Calculated properties

Q: What does harmonic transition-state theory on RPBE//rev-vdW-DF2 give for the reaction cyclo[CH2CHCHCHCHCH]* → C6H6* + H* on Mo(321)?
A: The log10 of the forward rate coefficient in s⁻¹ at 200 °C is 11.1, the log10 of the forward rate coefficient in s⁻¹ at 300 °C is 11.5, the log10 of the forward rate coefficient in s⁻¹ at 400 °C is 11.8 and the log10 k_b (s⁻¹ per site, unit coverages) at 300 °C is 5.0.